Calculations on a sheet of WMoSeSTe2 with PBEsol (remark: doubtful: it includes the strain energy of another functional's geometry) yield an enthalpy of mixing from the two-dimensional end members WMoS2Te2 and WMoSe2Te2 of the same structure type of -2.802 meV atom⁻¹.